Calculated properties

| Formula | Space group | Case | Functional | ΔE_sub [eV] |
|---|---|---|---|---|
| Sc2Ge2S5 | P-3m1 | As_S center (next to 3 Ge and 3 Sc), 1 in 20 | rev-vdW-DF2 | 1.70 |
| rock-salt zirconium mononitride | Fm-3m | P_N center, 1 in 16 | PBEsol | 3.34 |